NaTaB4 (P6/mmm)
functional: r2SCAN meta-GGA
E_form: -0.44 eV/atom

BaPbGa4O8 (Imm2)
functional: HSE06 hybrid DFT
E_form: -2.01 eV/atom